Calculated properties

intermetallic CaMg2Rh (Pnma), neutral rhodium vacancy, 32-atom supercell / DFT (PBEsol) / density of states within about 0.4 eV of the Fermi level 0.516 states/eV per atom
calcium copper oxide CaCu2O3 (Pmmn), calcium-site bismuth, 1/8 substitution / MACE-MPA-0 (machine-learned potential) / substitution energy 4.00 eV
intermetallic BaMgPt2Zn (I-4m2), platinum-site gold, 1/10 substitution / DFT (PBEsol) / density of states within about 0.4 eV of the Fermi level 0.377 states/eV per atom
CoAlCl6 (C2), sheet, 2 layers / HISS / electron affinity 4.89 eV
magnesium cadmium mercury sulfide Mg3Cd2HgS6 (Cm), neutral cadmium vacancy (site 2 of 2), 36-atom supercell / MN15-L / net spin moment of the cell 2 μB / largest spin moment on one atom 0.336 μB
Zn8S5Se2Te (P3m1), neutral Se vacancy (site 1 of 2), 48-atom cell, from the pure elements / DFT (PBEsol) / defect formation energy 3.40 eV
intermetallic Ti4Co3(0001) (P63/m), 8.4-Å-thick slab / DFT (r2SCAN) / work function 4.01 eV
Nb3Si5C8 (P3m1) / PET-MAD-S 1.6 (machine-learned potential) / elastic constant C44 68.53 GPa / Poisson's ratio (Hill average) 0.285
barium lead fluoride Ba2PbF6 (Immm), (100) surface plane, 4.3-Å-thick slab / HISS (remark: doubtful: it includes the strain energy of another functional's geometry) / surface energy 0.35 J/m2
intermetallic Zr5TiZn4 (P4/mmm) / HSE12 / density of states within about 0.2 eV of the Fermi level 0.464 states/eV per atom
intermetallic Zr2Co2Al(100) (Immm), 4.0-Å-thick slab / hybrid DFT (HSE06) (remark: doubtful: it includes the strain energy of another functional's geometry) / surface energy 1.93 J/m2
Pt2GeSn (Pmmn), (100) surface, 11.9 Å film / DFT (r2SCAN) / surface energy 1.07 J/m2